Simulation summary

La2TiN2TeS [I4mm]
functional: PBEsol
La2TiN2S2–La2TiN2Te2 mixing energy (I4/mmm endmembers as reference): 15.01 meV per atom